A Bi(Ge) center in GeSi7 in Amm2, No. 38 (substituted fraction x = 1/4) was studied in LDA (remark: doubtful: it includes the strain energy of another functional's geometry), where its substitution energy equals 1.37 eV.
An As(Si) center (next to 4 Ni) in CoNi3Si8 in Pmmm, No. 47 (substituted fraction x = 1/16) was studied in GGA-PBEsol, where its substitution energy equals 1.04 eV.
Zn substituting for Al (site 2 of 3) in Ga3Al3N5P in P3m1 (1 in 9) was studied in GGA-PBEsol, where its substitution energy equals 2.12 eV.
Within MACE-MPA-0 (machine-learned potential), a Bi(Te) center in a sheet of Hf3S2Se2Te2 (substituted fraction x = 1/6) is found to have a substitution energy of 1.57 eV.
A Zn(Al) center in ScAlAs2 in R-3m, No. 166 (substituted fraction x = 1/7) was studied in GGA-PBE, where its substitution energy equals 0.66 eV.
Within PBE+D3, an Al(Si) center (next to 1 C) in GeSi3C3Sn in P3m1, No. 156 (substituted fraction x = 1/12) (remark: doubtful: it includes the strain energy of another functional's geometry) is found to have a substitution energy of -0.39 eV.
Si substituting for N in InN in F-43m (1 in 16) was studied in WC (remark: doubtful: it includes the strain energy of another functional's geometry), where its substitution energy equals 2.92 eV.
Within PET-OMAD-S (machine-learned potential), a W(Ta) center in tantalum trialuminide in Cmmm, No. 65 (substituted fraction x = 1/9) is found to have a substitution energy of 0.62 eV.
Within PET-OMat-S (machine-learned potential), a Ga(Zn) center in Cd3ZnS2Se2 in P3m1, No. 156 (substituted fraction x = 1/4) is found to have a substitution energy of 0.74 eV.
Within r²SCAN, an In(Si) center (next to 2 Ge, 1 Ni and 5 Pt) in Pt3NiGeSi3 in Pm, No. 6 (substituted fraction x = 1/12) (remark: doubtful: it includes the strain energy of another functional's geometry) is found to have a substitution energy of 0.27 eV.
An In(Pt) center (site 1 of 3) in Y3Pt4 in R-3, No. 148 (substituted fraction x = 1/16) was studied in PET-MAD-S 1.6 (machine-learned potential), where its substitution energy equals 2.10 eV.
A Pb(Bi) center in a sheet of BiSbTe3 (substituted fraction x = 1/4) was studied in r²SCAN (remark: doubtful: it includes the strain energy of another functional's geometry), where its substitution energy equals 0.22 eV.
Within GGA-PBEsol, Al substituting for Sn in SnSi6C in P1 (1 in 4) is found to have a substitution energy of -0.36 eV.
Within GGA-PBE, a S(P) center in SrCuP in P6_3/mmc, No. 194 (substituted fraction x = 1/8) is found to have a substitution energy of -0.17 eV.
A Ti(Sb) center in Na3SbSeS3 in R3m, No. 160 (substituted fraction x = 1/4) was studied in r²SCAN, where its substitution energy equals -2.26 eV.
A Zr(Ti) center in TiSiC2 in P6_3mc, No. 186 (substituted fraction x = 1/8) was studied in vdW-DF-cx (remark: doubtful: it includes the strain energy of another functional's geometry), where its substitution energy equals 0.53 eV.
Within LDA, Sn substituting for Ga (site 1 of 2) in Ga2InBAs4 in Pm (1 in 8) (remark: doubtful: it includes the strain energy of another functional's geometry) is found to have a substitution energy of 0.94 eV.
As substituting for Sn in L12 LaSn3 in Pm-3m (1 in 24) was studied in PET-OMat-S (machine-learned potential), where its substitution energy equals -0.02 eV.
O substituting for N in zinc-blende MnN in F-43m (1 in 16) was studied in r2SCAN+rVV10 (remark: doubtful: it includes the strain energy of another functional's geometry), where its substitution energy equals -3.43 eV.
Within r²SCAN, a Bi(Zn) center in MgZnO2 in R-3m, No. 166 (substituted fraction x = 1/8) is found to have a substitution energy of 5.25 eV.
A Ge(Al) center in MgCu2-type CaAl2 (substituted fraction x = 1/16) was studied in GGA-PBE, where its substitution energy equals -0.24 eV.
Within r²SCAN, a F(O) center in rhodium dioxide in P4_2/mnm, No. 136 (substituted fraction x = 1/16) is found to have a substitution energy of -0.94 eV.
Within SevenNet-l3i5 (machine-learned potential), a S(P) center (next to 4 In) in In2GaP3 in I-4m2, No. 119 (substituted fraction x = 1/15) is found to have a substitution energy of -0.65 eV.
Within PW91, a Ge(P) center in Al3PSb2 in Cm, No. 8 (substituted fraction x = 1/5) (remark: doubtful: it includes the strain energy of another functional's geometry) is found to have a substitution energy of 1.64 eV.
Se substituting for As (3-fold site) in AlB3P2As2 in R3m (1 in 8) was studied in SevenNet-l3i5 (machine-learned potential), where its substitution energy equals -0.08 eV.
An Ag(Cd) center in cadmium tin phosphide in R3m, No. 160 (substituted fraction x = 1/7) was studied in GGA-PBEsol, where its substitution energy equals 0.66 eV.
Within PBEsol+D3, a Zn(Al) center in Ga3AlAs4 in I222, No. 23 (1-in-4 doping, with +0.5% equibiaxial strain parallel to (100)) (remark: doubtful: it includes the strain energy of another functional's geometry) is found to have a substitution energy of 1.13 eV.
Within SevenNet-l3i5 (machine-learned potential), a Bi(Mg) center in rock-salt magnesium oxide (substituted fraction x = 1/16) is found to have a substitution energy of 8.29 eV.
Within MACE-MPA-0 (machine-learned potential), a Si(N) center in Ga4PN3 in P-43m, No. 215 (substituted fraction x = 1/12) is found to have a substitution energy of 1.92 eV.
A Ga(Si) center (site 3 of 3) in 6H-silicon carbide (substituted fraction x = 1/24) was studied in RPBE (remark: doubtful: it includes the strain energy of another functional's geometry), where its substitution energy equals 2.53 eV.
A Sb(Te) center (site 3 of 3) in Ti4S2Se3Te3 in P3m1, No. 156 (substituted fraction x = 1/9) was studied in PBE+D3(BJ), where its substitution energy equals 0.83 eV.
Within GGA-PBE, P substituting for S in a sheet of TaS2 (1 in 24) (remark: doubtful: it includes the strain energy of another functional's geometry) is found to have a substitution energy of 1.37 eV.